* the gas-phase dissociative ionization e⁻ + ScCl2(NHMe) → ScCl(NHMe)⁺ + Cl + 2 e⁻: ωB97M-V//ωB97X-D3(BJ) (remark: not checked against measurements) thermochemical threshold energy at 0 K 11.54 eV
* surface reaction AlH2I_ads → AlH2_ads + I_ads on NiAl(110), Al/Ni termination: RPBE//rev-vdW-DF2 activation barrier from the adsorbed reactant 0.23 eV, energy of the transition state relative to the gas-phase reactant -1.24 eV
* Fe(C2H9N2)(OH)(H2O)4³⁺ (aq), octahedral, sextet, ligand bound by 1 amine N, protonated at amine N; ligand, in any protonation state: ethylenediamine: ωB97M-V/SMD//B3LYP-D4 with no outer waters Wiberg bond order from Fe to the ligand's amine N 0.29, Wiberg bond order from Fe to hydroxide 0.63, lowest Wiberg bond order from Fe to water 0.17, highest Wiberg bond order from Fe to water 0.23
* bare W(110), reaction Ru(tmm)(CO)3 → C7H5O3Ru* + H* (by C-H scission; Ru(tmm)(CO)3 = tricarbonyl(trimethylenemethane)ruthenium) at a full inhibitor layer of pyridine (bound by pyridine → C5H4N* + ½ H2; 4.7 per nm²), less one molecule per cell,, 1.48 nm² cell: optB88-vdW//r²SCAN+rVV10 (remark: not checked against measurements; the inhibitors move aside, over an unknown barrier; the top may be a constrained point on the way into the layer) transition-state energy (relative to the separated reactants) 0.30 eV, shift of the transition-state energy by the inhibitor (inhibited less uninhibited surface, each at its best site) 4.89 eV
* decomposition of surface-bound CCO to surface-bound C2 and oxygen adatom on Rh(211): r²SCAN+rVV10//rev-vdW-DF2 (remark: the same calculation in rev-vdW-DF2 missed its lab check; the slab's lower magnetic state isn't used) activation barrier from the adsorbed reactant 1.85 eV
* reaction Mo(acac)3(g) + 3/2 H2(g) → Mo(s) + 3 CH3CCC(CH3)O(g) + 3 H2O(g), acac: acetylacetonate: ωB97M(2) with measured sublimation enthalpies (remark: the same calculation in ωB97M-V missed its lab check) reaction enthalpy at 298 K 6.00 eV
* a-In–Ga–Zn–O with cation ratio In:Ga:Zn = 10:1:1, In atom (bonded to 5 O; 3.59 Å from the defect) at an O vacancy (charge 0; the missing O was bonded to 2 In and 1 Ga; nearest metals Ga at 1.8 Å, In at 2.1 Å, In at 2.6 Å, In at 3.1 Å and In at 3.2 Å): HSE06 on r²SCAN geometries (remark: such values missed their lab check, which had only other elements; a learned potential made the glass; it may ionize in a larger cell; the sign means little, as η is near 1) quadrupole coupling C_Q of ¹¹⁵In 137 MHz
* a-In–Ga–Zn–O with cation ratio In:Ga:Zn = 1:4:1, O atom (neighbours Ga at 1.86 Å (which has 5 O), Ga at 1.88 Å (3 O), In at 2.08 Å (5 O); 3.38 Å from the defect) at an O vacancy holding one H (charge 0; as H on metal; the missing O was bonded to 1 In, 1 Ga and 1 Zn; nearest metals Ga at 1.7 Å, In at 1.8 Å, Zn at 2.1 Å, Ga at 3.5 Å and Zn at 3.6 Å): r²SCAN (remark: a learned potential made the glass; it may ionize in a larger cell; this form is never the stable one in HSE06) net s spin on the atom (in its PAW sphere) 0.005 electrons, net p spin on the atom (in its PAW sphere) 0.037 electrons
* GaN, antisite N on the Ga sublattice, charge +2, atom: N with 3 Ga at 1.86 to 1.88 Å, 2.7 Å from the defect: HSE06 ΔSCF on r²SCAN geometries (remark: such values missed their lab check) core-level N 1s binding-energy shift (relative to the perfect crystal) -0.82 eV
* isolated slab with 6 metal-atom layers built from bulk ferroelectric Pca21 HfO2 in the (001) orientation, polar axis c, in-plane lattice relaxed, with areas as cut, with 1 × (OH⁻ added on the positive face and H⁺ added on the negative face) per 26 Å² cell: r²SCAN+rVV10 (remark: not checked against measurements) lower principal in-plane strain from the bulk's lattice (positive if tensile) -1.64 %, higher principal in-plane strain from the bulk's lattice (positive if tensile) 1.17 %, energy gained by relaxing the in-plane lattice 11.6 meV per cation
* bare a-Al2O3 surface, surface Al atom (bonded to 5 O; 2.2 Å below the surface's top heavy atom): PBEsol ΔSCF on r²SCAN+rVV10 geometries (remark: one small patch, and a learned potential made the glass) core-level Al 2p3/2 binding-energy shift (relative to the substrate's own line) 0.36 eV
* unsupported 8-cation-layer ZrO2 (112) slab cleaved from the tetragonal P42/nmc phase, reference cell for hkl: 3.6 × 3.6 × 5.2 Å, adsorbate loading per face: 3 NH3 per 37 Å²: one-shot HSE06 on r²SCAN+rVV10 orbitals and geometries (remark: not checked against measurements; it may have no barrier to the lower form; some molecules are loosely bound and turn easily; sensitive to the arrangement of H; only metastable) change in ionisation energy from the bare film (from the bulk band edge, mean of both faces) -0.75 eV
* otherwise H-terminated Ge(110), band of the bend of GeH bonded to three Ge (4 modes per cell) at the reacting site after the step SiH3CH3(g) → SiH2CH3* + H* (at two bonded surface atoms (bare Ge and bare Ge)), cell area 1.4 nm²: rev-vdW-DF2 (remark: not checked against measurements; the product may have lower forms) infrared intensity (per cell, field normal to the surface) 3.4 km/mol
* Si0.5Ge0.5(100) slab with one Si-bound OH and one Ge-bound H per dimer, alternating between the two sides of the row, O atom (in CO2; bonded to C; accepting an H bond from O) of reacted CO2 (inserted into a surface Ge-Si bond), adsorbate coverage of 0.82 per nm²: r²SCAN on r²SCAN+rVV10 geometries (remark: one random arrangement of the alloy; other products may be lower; less sure, as electrons probably drifted into a level that the hole pulls down) Bader charge of O (with the core hole, counting its charge) -0.71 e, adsorbate's gain of Bader electrons with the core hole (which overstates the charge transfer) 0.52
* InGaZnO4 (P2/m, monoclinic), F-for-O substitution paired with a N-for-O substitution, Ga and Zn ordered in rows, charge +1, spin 1/2, on the O site with 2 Ga and 2 Zn at a mean 2.03 Å and the O site with 3 In and 1 Zn at a mean 2.12 Å, about Cs symmetry, nucleus: Ga with 4 O at 1.87 to 2.21 Å and 1 N at 1.92 Å, 1.92 Å from the atom with the most spin, mean of 2 alike: PBEsol on HSE06 geometries (remark: the isotropic part lacks core polarization) isotropic ⁶⁹Ga hyperfine coupling a -114 MHz, axial ⁶⁹Ga hyperfine coupling b (A∥ = a + 2b) 1.23 MHz
* loss of Cl⁻ from FeCl2(CO)2 on gas-phase electron attachment to leave neutral FeCl(CO)2: PBE0-D3(BJ)//ωB97X-D3(BJ) (remark: not checked against measurements; a ground state's spin is unsure) thermochemical threshold energy at 0 K -0.24 eV